1. ZnTe (F-43m) with Cl replacing 1.56% of the Te atoms (2.8×10²⁰ cm⁻³), regular array of uncharged dopant atoms, r2SCAN+rVV10-optimized cell of the undoped host, spin-orbit effects omitted: LAK on r²SCAN geometries (remark: not checked against measurements) calculated undoped host band gap 2.135 eV
2. amorphous Ga-Zn oxide (Ga:Zn = 2:1), Zn atom (bonded to 5 O; to 6 O without the defect; 3.51 Å from the defect) at an O vacancy holding one H (charge -1; as H on metal; the missing O was bonded to 3 Ga; nearest metals Ga at 1.7 Å, Ga at 1.8 Å, Ga at 2.2 Å, Zn at 2.9 Å and Ga at 3.1 Å): HSE06 on r²SCAN geometries (remark: such values missed their lab check; a learned potential made the glass; metals trap two of the electrons) ⁶⁷Zn quadrupole coupling constant (C_Q) 23.0 MHz
3. TiO$_2$ (α-PbO$_2$ prototype, 16 f.u.) with 1 Y-for-Ti and 1 Sb-for-Ti substitutions, minimum-energy configuration among those examined, at zero applied stress: r²SCAN+rVV10 (remark: this method missed its lab check; the rutile cell can't hold a distortion that may lower it; these methods wrongly put other TiO2 phases below rutile; the α-PbO2-type cell's phonons weren't tested) E$_{rel}$ (rutile reference) -47.6 meV per formula unit
4. zinc-blende InP in F-43m, As on In's site, charge +1, spin 1/2, about Td symmetry, nucleus: In with 4 P at 2.55 to 2.61 Å, 2.61 Å from the atom with the most spin, mean of 12 alike: r²SCAN on HSE06 geometries Voronoi spin population of the atom 0.004 electrons
5. Y$_2$O$_3$ glass, one He atom, most stable site in a single supercell, center 1.78 Å from the nearest unperturbed host atom, shortest guest–host distance d(He–O) = 2.42 Å, static: r²SCAN+rVV10 (remark: a learned potential made the glass; bonds of the glass change; counted from a lower form of the glass) highest harmonic frequency from the guest-only partial Hessian 380 cm⁻¹, 2nd highest harmonic frequency from the guest-only partial Hessian 250 cm⁻¹, 3rd highest harmonic frequency of the guest (host atoms fixed) 180 cm⁻¹
6. P diffusion along the (21-31) twin boundary in hcp Ru: DFT-PBEsol (remark: the same calculation in r2SCAN missed its lab check) E$_m$(P_i) along [-12-1-3], interstitial or interstitialcy 1.59 eV, migration barrier of the P interstitial or interstitialcy (in the plane, perpendicular to [-12-1-3]) 2.29 eV
7. diamond cubic Si, As substitutional next to a S substitutional, charge 0, spin 1/2, about Cs symmetry, nucleus: Si with 1 S at 2.30 Å and 3 Si at 2.33 to 2.35 Å, with the most spin, mean of 2 alike: hybrid DFT (HSE06) (remark: the cell is far too small for this state; the isotropic part lacks core polarization) eigenvalue of A(²⁹Si) closest to zero -24.4 MHz, ²⁹Si hyperfine parameter A$_2$ (principal values ordered by magnitude) -24.7 MHz, ²⁹Si A-tensor eigenvalue of greatest magnitude -53.1 MHz
8. antiparallel bilayer of H-WTe2 on GaS in AbbA AcA stacking, stacking sequence read from the bottom up, capital letters denote anions, lattice-matched by strain: optB86b-vdW (remark: not checked against measurements) electrostatic potential of the top vacuum region relative to the bottom one 1.6 mV